Q: What does GFN1-xTB (tight binding) give for GaAlP2 (gallium aluminum phosphide) [#156]?
A: The lowest zone-center optical phonon frequency (negative if imaginary) is 81.55 cm⁻¹.

Q: What does MACE-MPA-0 (machine-learned potential) give for hexagonal Na3Bi [#194]?
A: The lowest zone-center optical phonon frequency (negative if imaginary) is 33.70 cm⁻¹.